{"compound": "hydrogen transfer to the surface (SiHCl3* → SiCl3* + H*) on Si-terminated C54-TiSi2(111) with an initial F adatom density of 13.2 nm⁻²", "system": "slab cell with a surface area of 1.36 nm²", "method": "harmonic transition-state theory on optB88-vdW//rev-vdW-DF2", "remark": "the same calculation in rev-vdW-DF2 missed its lab check on clean surfaces' barriers; the surface itself rearranges; the layer rearranges into a lower form than its reference; the barrier may be too high, as the path starts above the reactants' lowest state; counts from the reactant's rearranged layer; the top may be too high, as its layer is in a higher form than the reactant's; the search may have missed a lower arrangement of the layer; may include a further rebuilding of the surface; the layer is metastable; may be too fast, as any rise to the separated fragments isn't counted", "log₁₀ of the forward rate constant k_f (s⁻¹) at 200 °C": -10.6, "log₁₀ of the forward rate constant k_f (s⁻¹) at 300 °C": -6.6, "log₁₀ of the forward rate constant k_f (s⁻¹) at 400 °C": -3.7}
{"compound": "monoclinic hafnium dioxide", "space_group": "P21/c", "system": "F_O-In_Hf, charge -1, spin 1/2, on the O site with 3 Hf at a mean 2.08 Å, about C1 symmetry, nucleus: F with 2 Hf at 2.09 to 2.18 Å, 1 In at 2.28 Å and 1 O at 2.37 Å, part of the defect, 2.28 Å from the atom with the most spin", "method": "r2SCAN on HSE06 geometries", "remark": "this charge is never the stable one; in a test radical the isotropic part was over 25% off the all-electron value", "isotropic part of the fluorine-19 hyperfine coupling [MHz]": 648, "¹⁹F axial hyperfine parameter (A∥ − a_iso)/2 [MHz]": 38.1}